Mg$_2$STe (I-42d); DFT-HSE06; theoretical band gap: 3.35 eV
Ga7As6Sb (R3m); DFT-r2SCAN; atomic volume: 23.6 A^3/atom
Nd$_3$SiN (Pm-3m); LDA+U; magnetic moment: 1.90 μB per atom
MgAsTe (Pmn21); DFT (LDA); electronic DOS in a window of about ±0.2 eV centered on the Fermi energy: 0.444 states/eV per atom